Calculated properties

With r²SCAN+rVV10//rev-vdW-DF2, we obtain for the SiH₂I₂* → SiHI₂* + H* step on a NiSi(111) slab with Ni/Si termination and 1.3 iPr-amd per nm² already adsorbed (1.54 nm² cell, iPr-amd: N,N'-diisopropylacetamidinate) (remark: the same calculation in rev-vdW-DF2 missed its lab check on clean surfaces' barriers; any barrier to entering the layer is left out; the top lies below the separated reactants or products) an energy of the transition state relative to the gas-phase reactant of -0.75 eV.

Calculations on Si–Ge bond cleavage in SiH₂(GeH₃)-GeH₃ (a cluster model of SiGe) by aqueous F⁻ in the presence of NH₄⁺ (extra explicit H2O: 3, etchant: 1 mol/L, preassociated, mechanism: associative) with ωB97M-V/SMD//B3LYP-D4 (remark: this method missed its lab check) yield an electronic energy of the reactant complex relative to the separated reactants of -27.0 kJ/mol, an electronic energy of the first transition state relative to the separated reactants (Si-F forms) of 8.7 kJ/mol, an electronic energy of the first intermediate relative to the separated reactants (adduct) of -11.9 kJ/mol, an electronic energy of the second intermediate relative to the separated reactants (with the bond broken and a new group on the center) of 12.7 kJ/mol, an electronic energy of the third intermediate relative to the separated reactants (with the bond broken and a new group on the center) of 12.8 kJ/mol and an electronic energy of the fourth transition state relative to the separated reactants (H transfer) of 38.4 kJ/mol.

With DFT-r2SCAN, we obtain for an O vacancy near the interface of amorphous La2O3 on amorphous HfO2 (2.2 Å into the amorphous HfO2 from interface 2, at a site bonded to 4 Hf) (remark: one site in one model; the glass itself may hold the carrier; the defect moves or rebonds away from this site; not converged with the cell's size; a lower structure may be missing; the same calculation in HSE06 missed its lab check) a transition level above valence band of amorphous La2O3 (+2/0) of 2.88 eV.

With r²SCAN on HSE06 geometries, we obtain for Al on Ge's site next to N on Ge's site in diamond-cubic Ge in Fd-3m (at the measured lattice, charge -1, spin 1/2, about Cs symmetry, nucleus: N with 1 Al at 1.90 Å and 2 Ge at 1.94 to 1.95 Å, part of the defect, 2.87 Å from the atom with the most spin) (remark: this charge is never the stable one; in a test radical the isotropic part was over 25% off the all-electron value) an isotropic ¹⁴N hyperfine coupling a of 55.7 MHz and an axial ¹⁴N hyperfine coupling b (A∥ = a + 2b) of 5.75 MHz.

With binary-encounter-Bethe (BEB) theory on G0W0 levels//ωB97X-D3(BJ), we obtain for gaseous YCl2(NiPr2) (name: dichloro(diisopropylamido)yttrium) (remark: not checked against measurements) an electron-impact ionization rate coefficient (Maxwellian electrons, kT = 2 eV) of 8.7e-16 m³/s, an electron-impact ionization rate coefficient (Maxwellian electrons, kT = 3 eV) of 6.9e-15 m³/s, an electron-impact ionization rate coefficient (Maxwellian electrons, kT = 5 eV) of 4.4e-14 m³/s and an electron-impact ionization rate coefficient (Maxwellian electrons, kT = 10 eV) of 2.2e-13 m³/s.

With rev-vdW-DF2, we obtain for SiMe4 adsorbed on bare TiN(111), ending in Ti (non-dissociative adsorption, θ = 1.08 nm⁻²) (remark: at best metastable, as a reacted form is lower in r2SCAN+rVV10) a shortest bond from adsorbate C to surface Ti of 2.50 Å.

With DD-r²SCAN + one-dimensional multiphonon theory with HSE06 coupling, we obtain for P on Ga's site in zinc-blende GaP in F-43m (net spin 0 μB at charge +2 and 1 μB at charge +1) (remark: such values missed their lab check badly, and real capture can be far faster) a direct multiphonon capture cross-section at 300 K (hole capture at charge +1) of 1.9e-18 cm².

With r²SCAN molecular dynamics, we obtain for the recoil ejection of Zn from the surface of rearranged form of amorphous InGaZnO4 with OH (kick along the outward normal to the Zn atom, which has 4 Zn-O bonds to the surface and lies 1.66 Å below the highest atom, 1.16 nm² cell at 0 K) (remark: not checked against measurements; a learned potential made the glass) an outward kinetic energy left to the ZnO(OH) once it has escaped (estimated after a recoil of 14.99 eV) of 1.21 eV.

Calculations on Cr at the (10-11)[1-210] symmetric tilt grain boundary in hcp Ru (one solute atom per 0.66 nm²) with DFT-r2SCAN (remark: not checked against measurements) yield a free-surface segregation energy from a substitutional site in bulk Ru (negative if bound) (solute at its most stable site on either fracture surface) of -0.31 eV.

With r²SCAN+rVV10, we obtain for the etch step (*C)2(*CH)CH + Cl(g) → (*C)2(*CH)C• + HCl(g) (Cl• taking H) on diamond(100)-(2×1):H, one H on each dimer atom (surface unit cell of 1.01 nm²) (remark: not checked against measurements; the gas has taken charge in one state, which semilocal DFT tends to put too low; without the halogen atom's spin-orbit coupling) an adsorption energy before reaction (negative if bound) of -0.93 eV.

Calculations on an O atom (bonded to 1 Ga and 3 Zn at 1.84 to 2.14 Å) in amorphous Ga-Zn-O with Ga:Zn = 1:2 (defect-free, melt-quenched sample 4) with LAK on r²SCAN geometries (remark: such values missed their lab check; a learned potential made the glass) yield a quadrupole coupling C_Q of ¹⁷O of -1.49 MHz.

Calculations on a free-standing (0001) slab, 1.32 nm thick, of NbSi₂ in P6₂22, #180 (6-layer slab) with PBEsol on rescaled r²SCAN geometries (remark: this method missed its lab check on elements' work functions) yield a work function of 4.10 eV.

Calculations on the reaction CH3CCH3* → CH3CCH2* + H* on Al-terminated NiAl(100) with RPBE//rev-vdW-DF2 yield an activation barrier from the adsorbed reactant of 1.07 eV.

Calculations on wurtzite ZnO containing 8.33 at.% beryllium relative to total cations (-2% biaxially strained (0001) film, disorder represented by a single Zn₄₄Be₄O₄₈ SQS, concerted polarization flip through the flat-layered hexagonal structure) with DFT (LDA) (remark: not checked against measurements) yield a switching barrier of 342.3 meV per formula unit, an energy of the reversed state relative to the start, with the dopants left in place of 0.1 meV per formula unit and a spontaneous polarization (half the charge switched along c) of 99.7 μC/cm².

Calculations on an O atom (in C5H9O2; bonded to H and C; donating an H bond to O) of reacted acetylacetone (enol) (turned into C5H9O2 (with H from the slab, on Si)) on α-cristobalite SiO₂(101) containing 4.9 Si–H bonds per nm² (areal coverage of 0.61 per square nanometer) with PBEsol ΔSCF on r²SCAN+rVV10 geometries (remark: its lab check passed, but had no case like this; other products may be lower) yield a core-level O 1s binding energy (from the vacuum level of the adsorbate-free surface, calibrated to one measured line) of 538.06 eV and a core-level O 1s binding-energy shift (relative to the substrate's own line) of 0.35 eV.

With harmonic transition-state theory on rev-vdW-DF2, we obtain for the reaction SiH2I2* → SiH2I* + I* on Si-terminated MnP-type RhSi(011) (axes b < a < c) precovered with 4.4 PF3 per nm² (1.58 nm² surface supercell) (remark: this method missed its lab check on clean surfaces' barriers) a log10 of the forward rate constant in s⁻¹ (200 °C) of -0.4, a log10 of the forward rate constant in s⁻¹ (300 °C) of 1.7, a log10 of the forward rate constant in s⁻¹ (400 °C) of 3.2, a log10 of the backward rate constant in s⁻¹ (300 °C, per site at unit coverages) of -0.7 and a log10 of the reaction probability per collision from the gas (300 °C, if the layer doesn't block it) of -12.5.

With HSE06 on r²SCAN+rVV10 geometries, we obtain for Y,H-codoped polar orthorhombic Hf₀.₅Zr₀.₅O₂ (Pca2₁) with Y on 3.12% of cation sites and H on 1.56% of anion sites (stress-free, one SQS (Zr₁₆Hf₁₅YO₆₃H), homogeneous switching, polar layers become spacers and spacers become polar) (remark: not checked against measurements; may be too low, as this method's own top may lie elsewhere; another path to the same state is lower) a switching barrier of 52.4 meV per formula unit.

With RPBE ΔSCF on r²SCAN+rVV10 geometries, we obtain for a Cl atom (in Cl4Mo; bonded to Mo, and to Au of the surface; one of 2 alike) of the adsorbed product of the step MoCl5 → MoCl4* + Cl* on Au(111) (clean surface) (areal coverage of 0.86 per square nanometer) (remark: not checked against measurements; the real surface's full reconstruction is left out; the product may have lower forms) a core-level Cl 2p3/2 binding-energy shift (relative to Cl bonded to H in gaseous HCl, after adding the adsorbate-free surface's work function) of -4.74 eV.

With r²SCAN+rVV10//rev-vdW-DF2, we obtain for Br elimination from adsorbed SiBrN(CH₃)₂ to adsorbed SiN(CH₃)₂ on Si-terminated ZrSi₂(021) (lattice axes c < a < b) (remark: the same calculation in rev-vdW-DF2 missed its lab check; the barrier may be too low, as DFT didn't follow the whole path) an activation barrier from the adsorbed reactant of 0.22 eV.

With LC-ωPBE-D3(BJ)/SMD//B3LYP-D4 with no outer waters and a literature proton hydration energy, we obtain for the dissociation of [Au(C₂H₃N₃)(H₂O)]⁺ into [Au(C₂H₃N₃)(OH)] and H⁺ in aqueous solution (ligand, in any protonation state: 1,2,4-triazole) (remark: the same calculation in ωB97M-V/SMD missed its lab check; the method's mean absolute error on like measurements is 4.1 log units) a pKa at 25 °C of 6.2.

With HSE06 on r²SCAN geometries, we obtain for an O atom (bonded to 3 In and 1 Ga; 3.36 Å from the defect) at an O vacancy (charge 0; the missing O was bonded to 1 In and 2 Ga; nearest metals In at 1.8 Å, Ga at 1.8 Å, Ga at 3.0 Å, Ga at 3.1 Å and Ga at 3.5 Å) in amorphous In-Ga-O with In:Ga = 1:5 (remark: such values missed their lab check; a learned potential made the glass; the sign means little, as η is near 1) a quadrupole coupling C_Q of ¹⁷O of 2.28 MHz.

With LAK on r²SCAN geometries, we obtain for an O atom (bonded to 2 Ga and 2 Zn; to 2 Ga and 1 Zn without the defect; 2.37 Å from the defect) at an O vacancy (charge +2; the missing O was bonded to 2 Ga and 1 Zn; nearest metals Zn at 1.6 Å, Ga at 2.2 Å, Ga at 2.6 Å, Zn at 3.2 Å and Ga at 3.3 Å) in amorphous Ga-Zn-O with Ga:Zn = 1:1 (remark: such values missed their lab check; a learned potential made the glass; includes a lasting rearrangement of the glass) a quadrupole coupling C_Q of ¹⁷O of 3.34 MHz.

Calculations on hydrogen transfer to the surface (CH₃CH(CH₂)CH₃* → CH₃C(CH₂)CH₃* + H*) on θ-CuAl₂(001) with Al termination and an initial N adatom density of 8.2 nm⁻² (1.46 nm² surface supercell) with harmonic transition-state theory on optB88-vdW//rev-vdW-DF2 (remark: the same calculation in rev-vdW-DF2 missed its lab check on clean surfaces' barriers; the surface itself rearranges; the layer rearranges into a higher form than its reference, and a lower one may exist; the layer has a lower arrangement that the search missed; the search may have missed a lower arrangement of the layer; may include a further rebuilding of the surface) yield a log10 of the forward rate constant in s⁻¹ (200 °C) of 4.8, a log10 of the forward rate constant in s⁻¹ (300 °C) of 6.2 and a log10 of the forward rate constant in s⁻¹ (400 °C) of 7.2.

With ωB97M-V/C-PCM//B3LYP-D4, we obtain for aqueous acid attack by H₃O⁺ on cluster-modeled SiO₂ (Si(OSiH₃)F₂-OSiH₃) with hydrolytic Si-O bond rupture (associative attack at 1 molar etchant, with 6 more water molecules included explicitly) (remark: this method missed its lab check; probably too high, as the hydronium must stay beside the bond) a Gibbs energy of the third intermediate relative to the separated reactants (adduct, 25 °C) of 63.9 kJ/mol, a Gibbs energy of the fourth transition state relative to the separated reactants (Si-O breaks, 25 °C) of 64.3 kJ/mol and a Gibbs energy of the product complex relative to the separated reactants (25 °C) of 50.6 kJ/mol.

With transition-state theory on RPBE with r²SCAN+rVV10's prefactor, we obtain for a single Al adatom at an A-type step on Al(111) with 50% Mg in the edge row, at every other site (remark: the same calculation in r2SCAN+rVV10 missed its lab check on barriers; the adatom is metastable, as it's lower once it enters or rearranges the surface; the added element's arrangement is assumed) a rate per path of descending the step by a hop (25 °C) of 78 s⁻¹, a rate per path of descending the step by a hop (100 °C) of 14000 s⁻¹, a rate per path of descending the step by a hop (250 °C) of 4.9e+06 s⁻¹ and a rate per path of descending the step by a hop (400 °C) of 1.3e+08 s⁻¹.

With PBE0-D3(BJ)//ωB97X-D3(BJ), we obtain for the gas-phase reaction MoCp2 + SiH(OSiH3)3 → MoH(Si(OSiH3)3)Cp2 (second reactant: a molecular model of a hydride; surface modeled: silica) (remark: not checked against measurements; spin-contaminated) an activation enthalpy at 298 K (from separated reactants, singlet path) of 9.0 kJ/mol.

With DFT-HSE06, we obtain for an interstitial O defect in the near-interface region of a HfO₂/SiO₂/Si₀.₇₅Ge₀.₂₅(001) stack with the Si₀.₇₅Ge₀.₂₅ strained to match Si (0.0 Å into the Si0.75Ge0.25 from interface 1, the upper (001) face of Si0.75Ge0.25 against SiO2, bonded to 2 Si at charge 0, bonded to 2 Si at charge -2) (remark: one site in one model; the defect moves or rebonds away from this site) a net spin moment (charge state 0) of 0.00 μB, a length of the O atom's shortest bond, to Si (charge state 0) of 1.617 Å and an intrinsic atomic orbital (IAO) charge of the O atom (charge state 0) of -0.91 e.

Calculations on an O atom (bonded to 1 In, 1 Ga and 1 Zn at 1.84 to 2.13 Å) in amorphous In-Ga-Zn oxide (In:Ga:Zn = 2:3:1) (defect-free, quenched sample 3) with r²SCAN with semicore states (remark: such values missed their lab check; a learned potential made the glass) yield a quadrupole coupling C_Q of ¹⁷O of -3.62 MHz.

With DFT-r2SCAN, we obtain for strontium- and tin-codoped wurtzite GaN, with 8.33% and 8.33% of cation sites occupied, respectively (fully relaxed Ga₄₀Sr₄Sn₄N₄₈ supercell, one special quasi-random structure) (remark: the same calculation in r2SCAN+rVV10 missed its lab check) an optical permittivity perpendicular to c of 5.84 and an optical permittivity along c of 6.00.

With DFT-HSE06, we obtain for O-site C adjacent to Hf-site Sr in ordered Hf₀.₅Zr₀.₅O₂ in Pc, #7 (ordered alloy, lowest-energy configuration for each charge state) (remark: not checked against measurements) a relaxation volume (charge -1, Fermi level at the valence band top) of 16.9 Å³ and a relaxation volume (charge -1, Fermi level at the conduction band bottom) of 15.2 Å³.

Calculations on a Ga atom (bonded to 4 O at 1.82 to 2.01 Å) in amorphous In-Ga oxide (In:Ga = 1:1) (defect-free, quenched sample 7) with LAK on r²SCAN geometries (remark: such values missed their lab check; a learned potential made the glass) yield a quadrupole coupling C_Q of ⁷¹Ga of 24.2 MHz.

Calculations on an O atom (bonded to 1 Si at 1.59 Å and 1 Zr at 1.98 Å with an angle of 170°; 2.4 Å from the defect's centre; 0.1 Å into the amorphous SiO2 from the SiO2/Hf0.5Zr0.5O2 interface nearest the channel's lower face) at interstitial H (charge -1; 1.6 Å into the amorphous Hf0.5Zr0.5O2 from the SiO2/Hf0.5Zr0.5O2 interface nearest the channel's lower face) in a stack of Hf₀.₅Zr₀.₅O₂/SiO₂ bilayer on (001) silicon with r²SCAN ΔSCF on HSE06 geometries (remark: atoms' shifts narrowly missed their lab check; one small model of the interface; includes a wider rearrangement of the stack) yield a core-level O 1s binding-energy shift (relative to the mean line inside the amorphous SiO2 on the channel's upper face without the defect) of -1.41 eV.